Computed values

With LAK on r2SCAN geometries, we obtain for an H atom (neighbours Zn at 1.93 Å (which has 3 O), In at 1.97 Å (5 O), In at 2.04 Å (5 O); nearest O at 2.60 and 2.76 Å) at an O vacancy holding one H (charge +1; as H on metal; the missing O was bonded to 3 In and 1 Zn; nearest metals Zn at 2.0 Å, In at 2.1 Å, In at 2.2 Å, In at 2.8 Å and In at 3.5 Å) in amorphous indium-zinc oxide (2:1 In:Zn) (remark: such values missed their lab check, which had only other elements; a learned potential made the glass) a C_Q (e²qQ/h) of ²H of -0.036 MHz and a η_Q of 0.89.
With r2SCAN, we obtain for an H atom (of a hydroxyl; nearest O at 0.980 and 1.83 Å; its O has Zn at 2.00 Å (which has 4 O), In at 2.26 Å (5 O), In at 2.34 Å (6 O)) at interstitial H (charge -1; as a hydroxyl; nearest metals In at 2.4 Å, Zn at 2.4 Å, In at 2.5 Å, Ga at 2.6 Å and In at 3.1 Å) in amorphous mixed oxide of indium, gallium and zinc in the atomic proportions 3:2:1 (remark: such values missed their lab check, which had only other elements; a learned potential made the glass; metals trap two of the electrons, and in HSE06 such forms are almost never as stable as charge +1) a C_Q (e²qQ/h) of ²H of 0.248 MHz and a η_Q of 0.04.